RhBe (Pm-3m), (110) surface, ending in RhBe over RhBe
functional: r²SCAN
outer atoms move out from slab middle (Rh): 0.01 Å
outer atoms move out from slab middle (Be): -0.15 Å

Mo5Ta (100) surface (#12), top layer 2 Mo, then TaMo
functional: r²SCAN
outer atoms move out from slab middle (Mo): -0.11 Å

theta-aluminum(III) oxide (20-1) surface (#12), top layer Al, then O
functional: r²SCAN
outer atoms move out from slab middle (Al): -0.63 Å

AuBaP (10-10) surface (#194), top layer a half layer of Ba, then AuP
functional: r²SCAN+rVV10
outer atoms move out from slab middle (Ba): -0.18 Å

barium metatitanate (BaTiO3) (#20), (010) slab, top layer 2 O, then Ba2Ti2O2
functional: r²SCAN
outer atoms move out from slab middle (O): -0.16 Å

Zn2LaSrSi2 (10-10) surface (#164), top layer a half layer of SrLa, then ZnSi
functional: r²SCAN
outer atoms move out from slab middle (Sr): -0.16 Å
outer atoms move out from slab middle (La): -0.16 Å

V2Zn2BaO8 (0001) surface (#147), top layer O, then Zn
functional: r²SCAN
outer atoms move out from slab middle (O): 0.00 Å

MoAl12 (Im-3), (211) surface, ending in half a plane of Al over Al
functional: r²SCAN
outer atoms move out from slab middle (Al): -0.22 Å

SnCsSe3 (100) surface (#2), top layer Se, then CsSnSe
functional: r²SCAN+rVV10
outer atoms move out from slab middle (Se): -0.03 Å

CuLa4O7 (010) surface (#12), top layer CuLa4O7, then CuLa4O7
functional: r²SCAN
outer atoms move out from slab middle (La): -0.09 Å
outer atoms move out from slab middle (Cu): -0.24 Å

Ni2Te (0001) surface (#164), top layer Te, then Ni
functional: r²SCAN+rVV10
outer atoms move out from slab middle (Te): 0.01 Å

K4OBr2 (101) surface (#139), top layer a half layer of K, then Br
functional: r²SCAN+rVV10
outer atoms move out from slab middle (K): -0.01 Å

Ag3F8 (11-1) surface (#14), top layer a half layer of F, then F, Ag, a half layer of F and F
functional: r²SCAN
outer atoms move out from slab middle (F): -0.07 Å

CdHg2TeSe2 (110) surface (#36), top layer HgTeSe, then Cd
functional: r²SCAN+rVV10
outer atoms move out from slab middle (Se): 0.15 Å
outer atoms move out from slab middle (Hg): -0.59 Å
outer atoms move out from slab middle (Te): 0.29 Å

Zr2HfCa3N6 (11-2) surface (#12), top layer 3 N, then Ca3HfZr2
functional: r²SCAN
outer atoms move out from slab middle (N): -0.10 Å

ditantalum silicide (Ta2Si) (#62), (100) slab, top layer a half layer of Si, then Ta
functional: r²SCAN
outer atoms move out from slab middle (Si): -0.07 Å